Relaxed structures from a DFT study of a Si vacancy near the interface of SiO2 on relaxed Si0.25Ge0.75(001)

They can include metastable forms and reference structures, such as a clean host or a free molecule. Learned potentials proposed many of the starting structures, and made any amorphous part.

A periodic cell (Ge140H8O144Si131, charge -1, net moment 1 μB), relaxed in HSE06:
423
Lattice="11.2212 11.2212 0 -11.2212 11.2212 0 0.0683 0.5976 30.4881" pbc="T T T"
O -0.666 5.582 0.117
O -0.656 16.794 0.103
O -0.108 0.331 0.354
O -7.644 11.103 0.45
O -0.081 11.524 0.362
Ge 1.665 7.417 0.502
O -5.845 9.284 0.458
O 5.383 9.29 0.467
O 3.585 11.108 0.469
Ge -4.549 12.389 0.498
Ge 6.672 12.393 0.522
Ge 1.669 18.642 0.491
Si 4.794 4.821 0.726
Si -4.531 6.372 0.747
Si 4.802 16.039 0.73
Si -4.537 17.599 0.744
Si 0.963 1.483 0.804
Si -1.136 10.363 0.832
Si 10.076 10.376 0.826
Si 0.973 12.693 0.807
Si -1.584 4.5 0.909
Si -1.583 15.719 0.894
Si -5.337 8.361 1.719
Si 5.882 8.367 1.733
Si -8.473 11.591 1.81
Si 2.759 11.592 1.833
Ge 2.902 5.808 1.884
Ge -5.558 14.151 1.926
Ge 2.909 17.03 1.87
Ge 0.094 8.637 1.978
Ge -2.88 11.406 2.025
Ge 8.339 11.405 2.048
Ge 5.66 14.152 1.952
Ge 0.095 19.872 1.956
Ge -0.162 3.04 2.114
Ge -0.161 14.257 2.095
Ge -2.905 5.751 2.349
Ge -2.902 16.972 2.328
Ge 1.455 4.405 3.35
Ge -6.932 7.268 3.283
Ge 4.285 7.272 3.288
Ge -4.166 9.806 3.309
Ge 7.051 9.811 3.343
Ge -9.644 10.025 3.316
Ge 1.578 10.022 3.326
Ge -7.072 12.829 3.313
Ge 1.463 15.622 3.322
Ge 4.153 12.828 3.353
Ge -1.365 18.509 3.415
Ge -1.514 1.603 3.524
Ge -1.363 7.28 3.452
Ge -1.52 12.828 3.503
Ge -4.208 15.409 3.578
Ge 7.01 15.411 3.604
Ge -5.654 11.289 4.641
Ge 5.582 11.305 4.705
Ge 0.028 11.368 4.741
Ge 0.044 17.022 4.742
Ge 0.038 0.138 4.753
Si 2.826 3.001 4.769
Ge 0.035 5.79 4.802
Ge 5.569 5.751 4.779
Si -8.315 8.62 4.752
Si -2.756 8.624 4.85
Si 2.908 8.623 4.766
Si 8.477 8.6 4.849
Si 2.807 14.234 4.783
Ge 5.562 16.978 4.797
Si -2.786 2.938 5.007
Si -2.789 14.159 4.984
Ge 1.441 1.588 6.149
Si -6.993 9.975 6.144
Ge -4.261 12.677 6.13
Si -1.343 15.629 6.146
Ge 1.47 18.442 6.124
Si -1.362 4.381 6.216
Si 4.182 4.369 6.162
Ge -4.169 7.174 6.162
Ge 1.478 7.233 6.158
Si -1.37 10.009 6.177
Si 4.221 9.97 6.176
Si 9.862 9.975 6.178
Ge 6.993 12.702 6.209
Ge 1.401 12.819 6.157
Si 4.164 15.595 6.181
Ge -4.163 18.364 6.161
Ge -5.615 14.169 7.52
Ge 0.033 2.983 7.582
Ge -2.763 5.769 7.592
Ge 2.844 5.765 7.58
Ge -5.597 8.611 7.553
Ge 0.012 8.623 7.576
Ge 5.635 8.579 7.554
Ge 8.467 11.332 7.595
Ge -8.36 11.374 7.561
Ge -2.787 11.387 7.574
Ge 2.826 11.386 7.562
Ge -0.027 14.236 7.577
Ge 5.579 14.188 7.561
Ge -2.743 16.941 7.577
Ge 2.804 16.993 7.581
Ge 0.023 19.802 7.575
Ge 1.454 4.355 9.014
Ge 4.293 7.132 9.002
Ge -7.01 7.206 8.977
Ge -1.399 7.215 9.017
Ge 7.062 9.929 9.013
Ge -9.758 9.961 9.002
Ge -4.178 9.985 9.002
Ge 1.38 10.048 9.025
Ge -6.982 12.798 9.011
Ge 4.187 12.812 9.022
Ge 9.842 12.794 8.999
Ge -1.714 13.105 8.994
Ge -3.9 15.238 8.95
Ge 1.4 15.592 9.018
Ge 7.046 15.556 8.992
Ge -1.382 18.38 9.014
Ge 0.002 5.75 10.397
Si -8.361 8.587 10.412
Si -2.799 8.616 10.4
Si 2.853 8.586 10.387
Ge 5.638 11.376 10.394
Ge -0.148 11.557 10.4
Si -8.352 14.209 10.402
Si 2.814 14.223 10.41
Si 8.468 14.189 10.388
Ge -5.439 16.813 10.359
Ge 5.603 16.985 10.378
Si -2.782 19.771 10.407
Ge 0.035 22.591 10.414
Ge -5.489 11.472 10.451
Ge -0.091 16.879 10.464
Si -6.945 9.997 11.733
Si -1.446 10.017 11.741
Si 4.24 9.955 11.742
Ge -3.911 13.035 11.701
Ge -1.641 15.308 11.724
Ge 1.427 18.344 11.746
Si -1.407 21.169 11.728
Si -1.396 4.335 11.767
Ge -4.198 7.195 11.768
Ge 1.458 7.163 11.757
Ge -9.748 12.829 11.793
Ge 7.079 12.814 11.788
Ge 1.407 12.87 11.819
Si -6.957 15.563 11.761
Si 4.2 15.596 11.76
Ge -4.137 18.324 11.803
Ge -2.796 5.731 13.133
Ge -0.04 8.581 13.059
Ge -8.293 11.385 13.143
Ge 2.888 11.385 13.12
Ge 5.648 14.28 13.149
Ge -0.042 19.749 13.085
Ge 0.025 3.011 13.206
Ge 2.859 5.715 13.18
Ge 5.594 8.543 13.158
Ge -5.634 8.596 13.19
Ge -2.757 11.42 13.19
Ge 8.493 11.354 13.169
Ge -5.503 14.267 13.158
Si -2.767 16.908 13.172
Ge 2.818 16.937 13.213
Ge 0 14.278 13.266
Ge 1.393 9.966 14.414
Ge 1.402 21.174 14.4
Ge -1.38 7.11 14.524
Ge -1.399 18.282 14.535
Ge 4.141 7.195 14.631
Ge -4.126 9.934 14.577
Ge 7.094 9.898 14.552
Ge -6.85 12.825 14.566
Ge 4.329 12.824 14.556
Ge 9.846 12.818 14.619
Ge 4.132 18.427 14.627
Ge 1.468 4.344 14.701
Ge -1.356 12.814 14.662
Ge -4.202 15.716 14.682
Ge 7 15.682 14.667
Ge 1.462 15.566 14.76
Si -2.703 8.529 15.927
Si 2.657 8.602 15.911
Si -2.709 19.737 15.921
Si 2.655 19.828 15.924
Ge 0.101 22.568 15.927
Ge 0.103 11.341 15.965
Ge -5.459 11.364 16.003
Ge 5.762 11.358 15.96
Si -8.312 14.1 16.02
Si -2.788 14.246 15.99
Si 8.429 14.238 15.971
Ge 0.023 5.824 16.101
Ge 5.571 5.934 16.145
Si 2.909 14.09 16.052
Ge 0.012 17.043 16.139
Ge 5.57 17.152 16.126
Ge -7.454 10.385 17.029
Ge 3.785 10.371 17.017
Si -0.9 9.507 17.108
Si -9.168 12.102 17.102
Si 2.066 12.079 17.125
Si -0.909 20.742 17.087
Si 0.83 7.828 17.249
Si -4.004 12.781 17.339
Si 7.216 12.769 17.319
Si 0.818 19.062 17.253
Si -4.152 7.384 17.417
Si 7.064 7.395 17.428
Si -6.949 15.524 17.372
Si 4.29 15.521 17.376
Ge -1.307 4.21 17.459
Ge -1.312 15.426 17.493
H -0.286 3.17 17.944
H -0.292 14.392 17.993
O -2.81 12.137 18.302
O 8.413 12.14 18.287
O -3.474 6.268 18.379
O -3.461 17.512 18.39
O 3.296 5.06 18.499
O -4.716 8.541 18.456
O 6.502 8.555 18.465
H -7.271 10.033 18.504
H 3.994 10.009 18.484
Si -5.673 13.897 18.528
Si 5.561 13.891 18.529
O 3.322 16.299 18.497
O -1.332 9.948 18.641
O -1.327 21.183 18.624
O 1.883 12.024 18.787
O -9.368 12.07 18.763
O 1.028 7.691 18.899
O 1.008 18.943 18.907
O -6.864 12.846 18.955
O 4.375 12.84 18.97
Si -2.329 5.495 19.209
Si -2.331 16.723 19.225
Si -2.211 11.087 19.373
Si 9.016 11.095 19.363
O 0.919 16.458 19.649
O 0.896 5.213 19.658
Si -8.29 12.818 19.709
Si 2.942 12.82 19.714
Si 2.39 4.628 19.767
O -1.271 6.6 19.768
O 2.283 14.273 19.839
Si 2.402 15.853 19.751
O -1.268 17.817 19.799
O 2.295 3.051 19.906
Si -4.558 9.155 19.945
O -5.016 14.402 19.922
O 6.238 14.389 19.915
Si 0.328 6.697 19.966
Si 6.667 9.172 19.951
O -3.506 10.372 20.041
O 7.724 10.384 20.038
Si 0.332 17.932 19.971
O -3.053 4.816 20.502
O -6.004 9.684 20.483
O 5.227 9.712 20.491
O -1.248 11.834 20.466
O 9.978 11.84 20.459
O -3.072 16.046 20.508
O -4.071 8.008 20.998
O 7.151 8.025 21.006
Si -4.514 15.487 20.982
Si 6.727 15.476 20.98
O -5.634 16.65 21.054
O 5.602 16.634 21.056
O 2.988 5.165 21.155
O -8.019 12.193 21.158
O 3.201 12.247 21.187
O 3.009 16.34 21.155
O 3.998 7.534 21.282
O 3.993 18.727 21.276
O 0.662 7.15 21.477
O 0.68 18.375 21.482
Si 4.233 5.996 21.707
Si -6.788 8.992 21.727
Si 4.441 9.019 21.733
Si 4.241 17.191 21.707
Si -0.645 11.478 21.935
Si 10.575 11.477 21.929
O -8.081 9.825 22.198
O 3.147 9.855 22.192
O -1.137 9.964 22.175
O -10.257 11.459 22.171
O 0.965 11.475 22.176
O -1.151 21.188 22.168
Si -8.65 11.341 22.36
Si 2.572 11.366 22.37
O -4.368 14.72 22.383
O 6.869 14.71 22.382
Si -4.278 8.002 22.604
Si 6.942 8.014 22.612
O -5.671 8.798 22.912
O 5.555 8.822 22.92
O -1.298 12.472 23.022
O 9.932 12.476 23.018
Si 0.507 6.906 23.06
Si 0.513 18.129 23.063
O -4.319 6.493 23.163
O -4.332 17.723 23.164
O 4.218 5.84 23.316
O 4.221 17.046 23.317
O -0.194 5.49 23.387
O -3.064 8.693 23.361
O 8.162 8.688 23.374
O -0.2 16.717 23.384
Si -1.546 9.151 23.492
Si -1.542 20.375 23.491
O -0.468 7.998 23.715
O -0.457 19.228 23.713
O 1.929 7.002 23.804
O -8.113 11.872 23.793
O 3.107 11.88 23.809
O 1.934 18.215 23.809
Si -4.643 14.277 23.902
Si 6.588 14.271 23.901
O -6.006 13.437 24.054
O 5.22 13.438 24.057
Si -1.874 13.184 24.348
O 7.745 13.24 24.345
Si 9.354 13.182 24.346
O -3.482 13.251 24.347
O -1.334 3.459 24.371
O -1.331 14.679 24.368
Si 3.208 6.312 24.489
Si 3.213 17.522 24.49
Si -1.075 5.003 24.649
Si -1.081 16.225 24.644
Si -4.044 5.925 24.656
Si -4.054 17.151 24.655
O -2.446 5.835 24.832
O -1.55 10.066 24.785
O -4.663 15.649 24.783
O 6.573 15.643 24.782
O -2.455 17.052 24.825
O -1.54 21.296 24.78
Si -7.13 12.602 24.857
Si 4.101 12.604 24.867
O 2.804 5.019 25.351
O 3.932 7.394 25.44
O 2.805 16.232 25.354
O 3.939 18.602 25.442
O -4.692 6.985 25.709
O 6.524 6.99 25.71
O -1.407 12.437 25.706
O 9.824 12.441 25.706
O -8.014 13.671 25.673
O 3.218 13.668 25.689
O -6.47 11.579 25.943
O 4.767 11.582 25.949
O -0.248 5.173 26.017
Si -0.993 10.907 26
Si 10.233 10.91 26.001
O -0.255 16.394 26.012
O 0.619 10.774 26.108
O 0.623 21.996 26.115
Si 3.225 3.878 26.401
Si -6.026 7.591 26.438
Si 5.189 7.597 26.437
Si 3.231 15.1 26.41
O -5.998 9.159 26.858
O 5.221 9.161 26.867
O -6.566 15.416 27.077
O 4.662 15.42 27.079
Si -6.711 10.581 27.212
Si 4.514 10.587 27.219
O -1.634 10.302 27.356
O 9.585 10.303 27.353
O -8.316 10.426 27.374
O 2.908 10.442 27.368
Si -9.794 11.024 27.502
Si 1.425 11.03 27.493
O 2.188 3.837 27.611
Si -0.489 5.08 27.602
O 2.195 15.061 27.621
Si -0.493 16.31 27.598
O 5.004 6.716 27.781
O -9.884 12.598 27.803
O 1.321 12.604 27.789
O 5.017 17.938 27.787
O -1.99 5.58 27.962
O -1.996 16.808 27.956
O -0.277 3.551 28.133
O -0.273 14.787 28.142
Si -5.985 16.392 28.22
Si 5.246 16.392 28.224
O 0.583 6.08 28.298
O -4.424 15.989 28.341
O 6.806 15.985 28.346
O 0.579 17.322 28.279
Si 1.178 2.864 28.381
Si 1.178 14.087 28.382
O -6.183 11.157 28.65
Si -0.912 9.752 28.693
O 0.643 10.234 28.665
O 5.037 11.161 28.66
Si -0.922 20.979 28.696
O 0.636 21.456 28.672
O -0.864 8.154 28.851
O -0.877 19.383 28.863
Si -3.146 5.434 29.078
Si -3.155 16.661 29.071
Si 0.177 7.081 29.51
Si 0.176 18.309 29.503
O -3.684 6.829 29.75
H -3.803 13.538 29.735
O -6.704 16.208 29.653
O 4.529 16.2 29.657
O -3.696 18.056 29.742
H 7.424 13.548 29.765
O 1.55 2.839 29.942
O -1.716 10.376 29.937
O 9.491 10.393 29.932
O 1.56 14.041 29.94
O -2.55 4.48 30.263
Si -6.123 11.325 30.29
Si 5.103 11.331 30.3
O -2.556 15.705 30.252
H 2.736 9.031 30.445
H 2.742 20.253 30.43

A periodic cell (Ge140H8O144Si131, charge -2), relaxed in HSE06:
423
Lattice="11.2212 11.2212 0 -11.2212 11.2212 0 0.0683 0.5976 30.4881" pbc="T T T"
O -0.659 5.554 0.105
O -0.668 16.789 0.103
O -0.091 0.298 0.368
O -0.074 11.518 0.363
Ge 1.674 7.4 0.507
O -5.841 9.274 0.459
O 5.389 9.277 0.471
O -7.64 11.095 0.459
O 3.592 11.1 0.453
Ge -4.543 12.38 0.511
Ge 6.694 12.366 0.521
Ge 1.67 18.624 0.51
Si -6.419 16.029 0.735
Si 4.802 16.03 0.734
Si 0.968 1.463 0.815
Si -4.533 6.366 0.754
Si 10.086 10.349 0.843
Si -1.13 10.357 0.835
Si 0.981 12.685 0.813
Si -4.531 17.584 0.755
Si -1.585 4.482 0.904
Si -1.581 15.706 0.903
Si -5.336 8.358 1.73
Si 5.885 8.35 1.738
Si -8.462 11.581 1.827
Si 2.771 11.578 1.825
Ge 2.909 5.79 1.89
Ge -5.552 14.139 1.942
Ge 5.682 14.137 1.933
Ge 2.906 17.012 1.891
Ge 0.102 8.627 1.974
Ge -2.872 11.397 2.038
Ge 0.094 19.843 1.982
Ge -0.169 3.019 2.112
Ge 8.345 11.368 2.065
Ge -0.157 14.245 2.105
Ge -2.898 5.74 2.342
Ge -2.902 16.951 2.344
Ge 1.45 4.385 3.344
Ge -6.932 7.261 3.29
Ge 4.297 7.251 3.297
Ge -4.166 9.805 3.327
Ge -9.643 10.011 3.327
Ge 1.59 10.011 3.318
Ge -7.059 12.814 3.336
Ge 4.18 12.814 3.331
Ge -1.362 7.27 3.444
Ge 7.06 9.769 3.363
Ge 1.457 15.606 3.352
Ge -1.361 18.473 3.449
Ge -1.51 12.816 3.521
Ge 9.704 12.805 3.529
Ge -4.202 15.388 3.6
Ge 7.015 15.403 3.598
Ge -5.627 11.3 4.688
Ge 5.595 11.287 4.696
Ge 0.053 11.353 4.741
Ge 0.027 0.115 4.761
Si 2.815 2.988 4.77
Ge 5.57 5.728 4.799
Ge -5.648 5.754 4.799
Ge 0.035 5.779 4.791
Si -8.316 8.608 4.764
Si -2.738 8.62 4.848
Si 2.916 8.609 4.76
Si 2.843 14.213 4.767
Ge 0.019 16.978 4.802
Si -2.754 19.763 4.891
Si -2.786 2.928 5.005
Si -2.785 14.139 5.011
Ge 1.425 1.576 6.148
Ge 1.474 7.222 6.146
Ge 1.458 12.801 6.131
Ge 1.468 18.423 6.137
Si 4.165 4.35 6.167
Si -1.364 4.378 6.21
Ge -4.161 7.18 6.161
Si 4.247 9.948 6.165
Si -6.995 9.97 6.153
Si -1.365 10.01 6.178
Ge -4.228 12.677 6.209
Ge 6.996 12.69 6.206
Si -1.345 15.557 6.234
Si 4.177 15.588 6.178
Ge -4.145 18.275 6.236
Si -1.369 21.167 6.188
Ge 2.861 11.359 7.546
Ge -5.645 14.178 7.544
Ge 0.024 2.98 7.58
Ge -2.758 5.772 7.588
Ge 2.832 5.764 7.574
Ge -5.577 8.628 7.56
Ge 0.03 8.621 7.564
Ge 5.64 8.552 7.555
Ge 8.463 11.317 7.598
Ge -8.393 11.351 7.559
Ge -2.67 11.431 7.628
Ge 0.025 14.123 7.583
Ge 5.588 14.181 7.56
Ge 2.819 16.984 7.588
Ge 0 19.762 7.588
Ge -2.793 16.791 7.721
Ge 1.436 4.362 9.011
Ge -6.996 7.214 8.971
Ge -1.398 7.229 9.007
Ge 4.246 7.159 9.004
Ge 7.059 9.912 9.015
Ge -4.142 10.026 8.982
Ge 1.439 10.009 9.017
Ge -7.033 12.794 8.993
Ge 4.198 12.8 9.017
Ge 9.834 12.79 8.998
Ge 1.414 15.556 8.995
Ge 7.051 15.558 8.987
Ge -1.412 18.334 9.034
Ge 1.436 21.16 9.004
Ge -1.588 13.108 9.144
Ge -4.101 15.162 9.208
Ge -0.042 11.498 10.326
Ge -0.011 5.762 10.396
Si -8.358 8.589 10.404
Si -2.792 8.64 10.389
Si 2.855 8.586 10.385
Ge 5.643 11.368 10.395
Ge -5.483 11.521 10.411
Si -8.377 14.22 10.405
Si 2.832 14.217 10.409
Si 8.467 14.19 10.389
Ge -0.085 16.838 10.448
Ge -5.556 16.88 10.357
Ge 5.613 16.993 10.375
Si -2.795 19.754 10.417
Ge 0.021 22.585 10.415
Ge -3.973 13.29 11.555
Si -6.936 10.03 11.707
Si 4.244 9.952 11.749
Si -1.416 10.057 11.691
Ge -1.631 15.259 11.731
Ge 1.427 18.327 11.733
Si -1.419 21.161 11.729
Si -1.404 4.345 11.767
Si 4.182 4.408 11.777
Ge -4.19 7.215 11.755
Ge 1.427 7.194 11.757
Ge -9.768 12.836 11.791
Ge 1.434 12.839 11.802
Ge 7.081 12.812 11.788
Si 4.215 15.597 11.755
Ge -4.174 18.318 11.802
Ge -2.746 11.565 13.03
Ge -2.801 5.75 13.131
Ge -0.068 8.615 13.056
Ge -8.298 11.397 13.129
Ge 2.908 11.392 13.127
Ge -5.556 14.343 13.143
Si -2.778 16.897 13.146
Ge -0.041 19.741 13.072
Ge 0.011 3.02 13.21
Ge 2.794 5.749 13.202
Ge 5.593 8.548 13.171
Ge -5.627 8.63 13.164
Ge 8.487 11.351 13.175
Ge 5.656 14.284 13.151
Ge 2.84 16.95 13.205
Ge 0.044 14.274 13.251
Ge 1.39 9.981 14.408
Ge 1.401 21.174 14.384
Ge -1.395 7.141 14.522
Ge -4.105 10.04 14.467
Ge -6.864 12.859 14.542
Ge -1.41 18.278 14.514
Ge 4.119 7.211 14.635
Ge 7.087 9.902 14.565
Ge -1.358 12.844 14.626
Ge 4.341 12.83 14.564
Ge 9.839 12.821 14.62
Ge 4.148 18.453 14.613
Ge 1.433 4.364 14.717
Ge 1.482 15.579 14.746
Ge -4.22 15.742 14.676
Ge 7.002 15.694 14.666
Si -2.721 8.61 15.87
Si 2.641 8.619 15.916
Ge 0.091 11.364 15.947
Si -2.707 19.734 15.918
Si 2.658 19.837 15.913
Ge 0.103 22.569 15.917
Ge -5.45 11.4 15.956
Ge 5.761 11.364 15.977
Si -8.324 14.119 16.015
Si 2.918 14.11 16.048
Si 8.424 14.245 15.973
Si -2.796 14.264 15.966
Ge -0.008 5.846 16.108
Ge 5.559 5.953 16.143
Ge 0.015 17.05 16.117
Ge 5.574 17.174 16.123
Ge -7.437 10.402 16.994
Ge 3.767 10.39 17.02
Si -0.912 9.534 17.09
Si -9.163 12.107 17.088
Si 2.053 12.105 17.113
Si -0.907 20.744 17.081
Si 0.81 7.848 17.249
Si 0.82 19.066 17.244
Si -4.005 12.8 17.322
Si 7.214 12.777 17.325
Si -4.153 7.445 17.381
Si 7.059 7.4 17.425
Si -6.952 15.538 17.365
Si 4.292 15.54 17.377
Ge -1.323 4.226 17.463
Ge -1.317 15.438 17.47
H -0.298 3.197 17.963
H -0.305 14.399 17.979
O -3.422 6.356 18.336
O -2.821 12.156 18.301
O 8.411 12.153 18.3
O -4.726 8.581 18.442
O -3.48 17.514 18.395
O 3.303 5.075 18.504
O 6.505 8.565 18.464
H 3.966 10.034 18.492
H -7.236 10.059 18.468
Si -5.676 13.908 18.516
Si 5.558 13.903 18.526
O 3.321 16.302 18.509
O -1.349 9.963 18.629
O -1.332 21.189 18.618
O -9.359 12.056 18.751
O 1.865 12.058 18.777
O 1.011 7.714 18.902
O 1.007 18.939 18.9
O -6.861 12.852 18.951
O 4.365 12.854 18.954
Si -2.336 5.532 19.193
Si -2.337 16.724 19.211
Si -2.219 11.103 19.366
Si 9.014 11.098 19.363
O 0.905 16.452 19.641
O 0.906 5.23 19.661
Si -8.292 12.821 19.695
Si 2.939 12.828 19.707
Si 2.392 4.631 19.761
O -1.268 6.604 19.797
Si 2.394 15.861 19.758
O -1.276 17.821 19.788
O 2.28 3.052 19.873
Si -4.565 9.178 19.935
O 2.295 14.282 19.88
O -5.024 14.41 19.915
O 6.218 14.385 19.927
Si 0.331 6.711 19.97
Si 6.668 9.174 19.951
O -3.509 10.391 20.048
O 7.724 10.386 20.044
Si 0.324 17.929 19.961
O -3.094 4.858 20.469
O -6.009 9.706 20.48
O 5.224 9.705 20.494
O -1.25 11.842 20.463
O 9.98 11.838 20.461
O -3.067 16.04 20.5
O -4.084 8.02 20.983
O 7.151 8.026 21.006
Si -4.51 15.487 20.975
Si 6.708 15.49 20.971
O 5.574 16.637 21.053
O -5.625 16.655 21.062
O 2.999 5.138 21.159
O -8.029 12.214 21.155
O 3.211 12.225 21.168
O 2.977 16.377 21.163
O 3.988 7.523 21.28
O 3.991 18.747 21.281
O 0.678 7.158 21.481
O 0.669 18.368 21.476
Si 4.234 5.987 21.709
Si -6.786 9.012 21.726
Si 4.434 9.008 21.73
Si 4.224 17.21 21.709
Si -0.641 11.483 21.928
Si 10.575 11.478 21.931
O -8.079 9.844 22.199
O 3.141 9.845 22.194
O -1.126 9.967 22.171
O -10.259 11.47 22.177
O 0.97 11.483 22.168
O -1.144 21.188 22.174
Si -8.651 11.359 22.359
Si 2.576 11.362 22.36
O -4.364 14.716 22.377
O 6.879 14.733 22.377
Si -4.279 8.012 22.59
Si 6.94 8.013 22.61
O -5.666 8.818 22.908
O 5.546 8.807 22.919
O -1.291 12.473 23.022
O 9.925 12.474 23.02
Si 0.512 6.907 23.062
Si 0.505 18.122 23.058
O -4.327 6.503 23.151
O -4.318 17.723 23.165
O 4.218 5.836 23.319
O -3.057 8.693 23.342
O 4.213 17.059 23.319
O -0.194 5.492 23.383
O 8.15 8.706 23.373
O -0.193 16.706 23.388
Si -1.54 9.153 23.485
Si -1.548 20.373 23.492
O -0.464 8 23.715
O -0.477 19.212 23.706
O 1.93 7 23.813
O -8.112 11.888 23.793
O 3.115 11.881 23.797
O 1.924 18.222 23.809
Si -4.637 14.275 23.896
Si 6.587 14.283 23.892
O 5.222 13.444 24.043
O -6.004 13.443 24.056
O -3.481 13.242 24.339
Si -1.872 13.179 24.349
Si 9.351 13.184 24.347
O 7.743 13.253 24.342
O -1.329 3.458 24.371
O -1.336 14.676 24.376
Si 3.21 6.307 24.494
Si 3.204 17.531 24.493
Si -1.078 5.005 24.644
Si -4.051 5.934 24.644
Si -1.075 16.22 24.651
Si -4.044 17.15 24.656
O -2.452 5.835 24.816
O -1.554 10.064 24.781
O -4.649 15.647 24.779
O 6.562 15.654 24.775
O -2.446 17.055 24.831
O -1.537 21.285 24.787
Si -7.126 12.608 24.861
Si 4.105 12.608 24.857
O 2.801 5.016 25.357
O 3.937 7.386 25.445
O 2.799 16.24 25.355
O 3.931 18.611 25.443
O -4.696 6.995 25.696
O 6.529 6.987 25.709
O -1.409 12.43 25.707
O 9.814 12.436 25.705
O -8.008 13.673 25.681
O 3.222 13.675 25.675
O -6.464 11.583 25.944
O 4.77 11.587 25.943
O -0.256 5.178 26.013
Si -0.993 10.899 26
Si 10.232 10.907 26.005
O -0.249 16.387 26.019
O 0.621 10.77 26.102
O 0.623 21.999 26.113
Si 3.23 3.881 26.411
Si -6.028 7.597 26.434
Si 5.196 7.594 26.439
Si 3.229 15.102 26.407
O -5.996 9.163 26.855
O 5.228 9.162 26.855
O -6.56 15.424 27.076
O 4.659 15.425 27.076
Si -6.707 10.585 27.215
Si 4.52 10.587 27.212
O -1.628 10.288 27.354
O 9.59 10.303 27.36
O -8.313 10.431 27.365
O 2.913 10.439 27.354
Si -9.792 11.027 27.499
Si 1.43 11.023 27.487
O 2.198 3.835 27.625
Si -0.492 5.083 27.6
O 2.194 15.051 27.617
Si -0.488 16.301 27.605
O 5.016 6.719 27.786
O -9.886 12.601 27.795
O 1.325 12.597 27.785
O 5.019 17.94 27.779
O -1.994 5.578 27.959
O -1.99 16.8 27.96
O -0.273 3.554 28.129
O -0.271 14.775 28.142
Si -5.975 16.393 28.225
Si 5.244 16.394 28.223
O 0.584 6.085 28.286
O -4.416 15.986 28.339
O 6.803 15.983 28.34
O 0.586 17.307 28.29
Si 1.179 2.863 28.386
Si 1.181 14.078 28.384
Si -0.906 9.744 28.697
O 0.651 10.224 28.657
O 5.045 11.149 28.655
O -6.183 11.155 28.655
Si -0.912 20.972 28.701
O 0.644 21.456 28.669
O -0.861 8.149 28.864
O -0.86 19.375 28.854
Si -3.15 5.43 29.078
Si -3.147 16.651 29.079
Si 0.184 7.071 29.514
Si 0.181 18.299 29.512
H -3.805 13.528 29.742
O -6.694 16.202 29.655
O 4.525 16.208 29.654
O -3.69 6.823 29.75
H 7.471 13.494 29.765
O -3.689 18.044 29.75
O 1.545 2.821 29.947
O -1.709 10.38 29.933
O 9.503 10.374 29.942
O 1.564 14.032 29.941
O -2.554 4.469 30.255
Si -6.118 11.32 30.299
Si 5.113 11.317 30.299
O -2.55 15.69 30.255
H 2.742 9.011 30.437
H 2.736 20.24 30.446
